Simulation summary

* Na2ScTiO4 [P2/m], +0.8% biaxial strain in the (001) plane: PBEsol volume per atom 11.2 Å3/atom